Calculated properties

* cubic Pt(111) on hexagonal GaS(0001), lattice match 2: r2SCAN+rVV10 (remark: this method failed a lab check: work of separation) ideal work of separation (W_sep) 0.787 J/m^2
* Fm-3m Li2Se(111) on Fm-3m SrSe(100): r2SCAN+rVV10 ideal work of separation (W_sep) 0.424 J/m^2, smallest cross-interface atomic separation 2.58 Å, interfacial dipole -0.0158 eV
* hexagonal Dy(0001) on cubic YMg(111): r2SCAN+rVV10 ideal work of separation (W_sep) 2.05 J/m^2, smallest cross-interface atomic separation 3.12 Å, Φ(Dy) − Φ(YMg) 0.593 eV
* cubic PbTe(111) on tetragonal TlInSe2(100): r2SCAN+rVV10 ideal work of separation (W_sep) 0.208 J/m^2, smallest cross-interface atomic separation 3.26 Å, interfacial dipole -0.0565 eV
* hexagonal Ru(0001) on rhombohedral Sr3P2O8(0001): r2SCAN+rVV10 (remark: this method failed a lab check: work of separation) ideal work of separation (W_sep) 0.634 J/m^2
* hexagonal Ta2GaC(0001) on cubic MgO(100): r2SCAN+rVV10 (remark: this method failed a lab check: work of separation) ideal work of separation (W_sep) 0.893 J/m^2
* orthorhombic GaO2H(100) on orthorhombic AlO2H(100): r2SCAN+rVV10 ideal work of separation (W_sep) 1.72 J/m^2, smallest cross-interface atomic separation 2.01 Å, interfacial dipole 0.386 eV
* tetragonal SnO2(100) on trigonal CaSb2O6(11-20): r2SCAN+rVV10 ideal work of separation (W_sep) 1.63 J/m^2, smallest cross-interface atomic separation 1.92 Å, interfacial dipole -0.0701 eV
* cubic Al(100) on tetragonal ZrSiO4(110): r2SCAN+rVV10 (remark: this method failed a lab check: work of separation) ideal work of separation (W_sep) 0.924 J/m^2
* Pnma LaFeO3(100) on R3m BaTiO3(11-20): r2SCAN+rVV10 ideal work of separation (W_sep) 2.74 J/m^2, smallest cross-interface atomic separation 2.00 Å, interfacial dipole 0.259 eV
* P63/mmc Tm(0001) on P63mc AlN(0001)B, fit 2: r2SCAN+rVV10 (remark: this method failed a lab check: work of separation) ideal work of separation (W_sep) 3.52 J/m^2
* cubic Cs(110) on monoclinic CuAl(11-2): r2SCAN+rVV10 ideal work of separation (W_sep) 0.878 J/m^2, smallest cross-interface atomic separation 3.37 Å, Φ(Cs) − Φ(CuAl) -2.16 eV
* trigonal V6C5(0001) on cubic Cu(111): r2SCAN+rVV10 ideal work of separation (W_sep) 4.04 J/m^2, smallest cross-interface atomic separation 1.94 Å, Φ(V6C5) − Φ(Cu) 0.576 eV
* cubic Al(110) on orthorhombic InPO4(112): r2SCAN+rVV10 (remark: this method failed a lab check: work of separation) ideal work of separation (W_sep) 1.65 J/m^2
* hexagonal Co(0001) on tetragonal PbClF(001), lattice match 2: r2SCAN+rVV10 (remark: this method failed a lab check: work of separation) ideal work of separation (W_sep) 0.568 J/m^2
* cubic NaF(100) on cubic SrF2(110): r2SCAN+rVV10 ideal work of separation (W_sep) 0.462 J/m^2, smallest cross-interface atomic separation 2.45 Å, interfacial dipole 0.0839 eV
* tetragonal Gd2BiO2(101) on triclinic In4Sn3O12(001): r2SCAN+rVV10 (remark: this method failed a lab check: work of separation) ideal work of separation (W_sep) 1.83 J/m^2
* orthorhombic BaMgF4(010) on orthorhombic BaZnOS(010): r2SCAN+rVV10 ideal work of separation (W_sep) 0.394 J/m^2, smallest cross-interface atomic separation 2.71 Å, interfacial dipole -0.685 eV
* interface between Rh(111) and MgCO3(10−14): r2SCAN+rVV10 (remark: this method failed a lab check: a work of adhesion's change between two substrates) separation work 0.660 J/m^2, work of adhesion (capped at twice the metal surface energy) 0.665 J/m^2, Young contact angle θY 139 degrees
* cubic SrHg(111) on hexagonal AlN(11-20): r2SCAN+rVV10 (remark: this method failed a lab check: work of separation) ideal work of separation (W_sep) 1.17 J/m^2
* cubic ScAl3(100) on tetragonal GeO2(100): r2SCAN+rVV10 (remark: this method failed a lab check: work of separation) ideal work of separation (W_sep) 3.52 J/m^2
* monoclinic HgCdO2(11-1) on orthorhombic Ca2GeO4(100): r2SCAN+rVV10 ideal work of separation (W_sep) 0.968 J/m^2, smallest cross-interface atomic separation 2.23 Å, interfacial dipole 1.44 eV
* P41212 SiO2(001) on Fd-3m Ge(111), fit 2: r2SCAN+rVV10 ideal work of separation (W_sep) 1.54 J/m^2, smallest cross-interface atomic separation 1.77 Å, interfacial dipole 4.06 eV
* cubic KMgF3(100) on trigonal Ba3MgNb2O9(01-11): r2SCAN+rVV10 ideal work of separation (W_sep) 2.02 J/m^2, smallest cross-interface atomic separation 1.94 Å, interfacial dipole 1.11 eV